First-principles data

## bare Mo(110) versus methylated amorphous SiO₂ (a model of SiOCH), with 2.8 Si-CH₃ and 1.4 OH per nm², initial uptake of bis(ethylcyclopentadienyl)ruthenium after the inhibitor ethanol (100 Pa; a full layer wherever it stays), precursor at 10 Pa
transition-state theory on rev-vdW-DF2//r2SCAN+rVV10 (no better than guessing on published processes) results
remark: this method missed its lab check on sticking probabilities; first steps on ideal surfaces, not a film's selectivity; one patch of a glass that a learned potential made; the slab may have a lower form; this approach missed its lab check on selectivity; uptake on Mo(110) is rough; uptake on SiOCH is rough
log10(R_Mo(110)/R_SiOCH) for uptake at 250 °C: 6.3
log10(R_Mo(110)/R_SiOCH) for uptake at 350 °C: 4.6